Calculated properties

crystal	system	method	remark	result
bare (110) face of tungsten	MoO2Cl2 adsorbed on a full inhibitor layer of ethanol (bound by EtOH → C2H5O* + ½ H2; 6.7 per nm²), less one molecule per cell,, 1.48 nm² supercell	transition-state theory on r2SCAN+rVV10	not checked against measurements; it binds more strongly between the inhibitors; the adsorbed precursor is ionized, so this holds only at about one per cell; the reference layer relaxed to a lower form; with estimated vibrations	Arrhenius Ea for molecular desorption at 400 °C 0.78 eV; log10 of the prefactor of molecular desorption in s⁻¹ at 400 °C 16.4; log10(k_des/s⁻¹) for molecular desorption at 250 °C 8.9; log10(k_des/s⁻¹) for molecular desorption at 400 °C 10.6; log10(k_des/s⁻¹) for molecular desorption at 550 °C 11.6
HfO2(-111) (monoclinic, chlorinated, terminal Cl 2.3/nm², bridging Cl 6.9/nm²)	RuO4 adsorbed, 1.31 nm² supercell	transition-state theory on r2SCAN+rVV10	not checked against measurements; includes the strain of a crowded layer	Arrhenius Ea for molecular desorption at 250 °C 0.26 eV; log10 of the prefactor of molecular desorption in s⁻¹ at 250 °C 15.0; log10(k_des/s⁻¹) for molecular desorption at 150 °C 11.9; log10(k_des/s⁻¹) for molecular desorption at 250 °C 12.5; log10(k_des/s⁻¹) for molecular desorption at 350 °C 12.9; log10(k_des/s⁻¹) for molecular desorption at 450 °C 13.2
amorphous SiO2 surface with an OH density of 4.1 nm⁻²	HfCl4 adsorbed on a full inhibitor layer of (dimethylamino)dimethyl(3,3,3-trifluoropropyl)silane (bound by SiMe2(C2H4CF3)(NMe2) + H* → SiC5H10F3* + C2H7N; 2.1 per nm²), less one molecule per cell,, 1.45 nm² supercell	transition-state theory on HSE06-D3(BJ)//r2SCAN+rVV10	not checked against measurements; one patch of a glass that a learned potential made; the slab has a lower form; with estimated vibrations	Arrhenius Ea for molecular desorption at 250 °C 1.00 eV; log10(k_des/s⁻¹) for molecular desorption at 150 °C 5.8; log10(k_des/s⁻¹) for molecular desorption at 250 °C 8.1; log10(k_des/s⁻¹) for molecular desorption at 350 °C 9.7
bare (0001) face of ruthenium	triisobutylaluminium adsorbed on a full inhibitor layer of aniline (bound by aniline → C6H6N* + ½ H2; 1.9 per nm²), 1.57 nm² supercell	transition-state theory on rev-vdW-DF2//r2SCAN+rVV10	not checked against measurements; with estimated vibrations	Arrhenius Ea for molecular desorption at 250 °C 1.80 eV; log10(k_des/s⁻¹) for molecular desorption at 150 °C -1.9; log10(k_des/s⁻¹) for molecular desorption at 250 °C 2.2; log10(k_des/s⁻¹) for molecular desorption at 350 °C 5.0
pristine TiN(100)	WOCl4 adsorbed on a full inhibitor layer of aniline (bound by aniline → C6H6N* + ½ H2; 4.5 per nm²), 1.78 nm² supercell	transition-state theory on optB88-vdW//r2SCAN+rVV10	not checked against measurements; the adsorbed precursor is ionized, so this holds only at about one per cell; with estimated vibrations	Arrhenius Ea for molecular desorption at 400 °C 0.87 eV; log10(k_des/s⁻¹) for molecular desorption at 250 °C 8.3; log10(k_des/s⁻¹) for molecular desorption at 400 °C 10.2; log10(k_des/s⁻¹) for molecular desorption at 550 °C 11.4
bare (110) face of molybdenum	dicarbonyl(methylcyclopentadienyl)(nitrosyl)molybdenum adsorbed on a full inhibitor layer of aniline (bound by aniline → C6H6N* + ½ H2; 2.6 per nm²), less one molecule per cell,, 1.54 nm² supercell	transition-state theory on r2SCAN+rVV10	not checked against measurements; the adsorbed molecule has taken so much charge that it has all but reacted; with estimated vibrations	Arrhenius Ea for molecular desorption at 250 °C 6.42 eV; log10 of the prefactor of molecular desorption in s⁻¹ at 250 °C 21.4; log10(k_des/s⁻¹) for molecular desorption at 150 °C -55.1; log10(k_des/s⁻¹) for molecular desorption at 250 °C -40.5; log10(k_des/s⁻¹) for molecular desorption at 350 °C -30.6
bare (111) face of copper	hydridodimethylaluminium adsorbed on a full inhibitor layer of aniline (bound by aniline → C6H6N* + ½ H2; 5.4 per nm²), less one molecule per cell,, 1.48 nm² supercell	transition-state theory on r2SCAN+rVV10	not checked against measurements; with estimated vibrations	Arrhenius Ea for molecular desorption at 250 °C 0.52 eV; log10 of the prefactor of molecular desorption in s⁻¹ at 250 °C 16.3; log10(k_des/s⁻¹) for molecular desorption at 150 °C 10.1; log10(k_des/s⁻¹) for molecular desorption at 250 °C 11.3; log10(k_des/s⁻¹) for molecular desorption at 350 °C 12.1
amorphous MoO3 with 4.1 OH per nm² (a model of molybdenum's native oxide)	MoO2Cl2 adsorbed on a full inhibitor layer of acetic acid (bound by AcOH + OH* → C2H3O2* + H2O; 4.1 per nm²), 1.46 nm² cell	transition-state theory on HSE06-D3(BJ)//r2SCAN+rVV10	not checked against measurements; a structure isn't fully relaxed; one patch of a glass that a learned potential made; the reference layer relaxed to a lower form; with estimated vibrations	Arrhenius Ea for molecular desorption at 400 °C 0.73 eV; log10(k_des/s⁻¹) for molecular desorption at 250 °C 11.1; log10(k_des/s⁻¹) for molecular desorption at 400 °C 12.7
amorphous Si3N4 surface with 4.3 NH2 nm⁻² and 4.3 NH nm⁻²	H2O adsorbed on a full inhibitor layer of 1,2,4-triazole (bound by triazole + NH2* → C2H2N3* + NH3; 3.4 per nm²), 1.16 nm² supercell	transition-state theory on optB88-vdW//r2SCAN+rVV10	r2SCAN+rVV10 missed its lab check on layers' densities and losses; one patch of a glass that a learned potential made; the slab has a lower form	Arrhenius Ea for molecular desorption at 250 °C 0.65 eV; log10(k_des/s⁻¹) for molecular desorption at 150 °C 8.8; log10(k_des/s⁻¹) for molecular desorption at 250 °C 10.3; log10(k_des/s⁻¹) for molecular desorption at 350 °C 11.3; log10(k_des/s⁻¹) for molecular desorption at 450 °C 12.0
Si(100)-(2×1):NH2,H (one pair per dimer, NH2 confined to one side of the dimer row)	MoOCl4 adsorbed, 1.18 nm² supercell	transition-state theory on rev-vdW-DF2//r2SCAN+rVV10	not checked against measurements; an electron probably moves on adsorption	Arrhenius Ea for molecular desorption at 250 °C 1.21 eV; log10(k_des/s⁻¹) for molecular desorption at 150 °C 2.7; log10(k_des/s⁻¹) for molecular desorption at 250 °C 5.5; log10(k_des/s⁻¹) for molecular desorption at 350 °C 7.4; log10(k_des/s⁻¹) for molecular desorption at 450 °C 8.7
bare Si-Co-Si-terminated CoSi2(111) surface	tetrakis(dimethylamido)hafnium adsorbed on a full inhibitor layer of aniline (bound by aniline → C6H6N* + H*; 3.6 per nm²), 1.10 nm² supercell	transition-state theory on r2SCAN+rVV10	not checked against measurements; with estimated vibrations	Arrhenius Ea for molecular desorption at 250 °C 0.65 eV; log10 of the prefactor of molecular desorption in s⁻¹ at 250 °C 19.1; log10(k_des/s⁻¹) for molecular desorption at 150 °C 11.3; log10(k_des/s⁻¹) for molecular desorption at 250 °C 12.8